First-principles data

pristine Ir(111), surface Ir atom (bonded to 9 Ir, and to S of the adsorbate; 0.1 Å above the adsorbate-free surface's top heavy atom) beside intact adsorbed H2S, coverage 0.98 per nm² by r2SCAN+rVV10 (remark: at best metastable, as a reacted form is lower) → length of the shortest iridium–iridium bond 2.74 Å, longest Ir–Ir bond 2.75 Å, bond length between surface Ir and adsorbate S 2.32 Å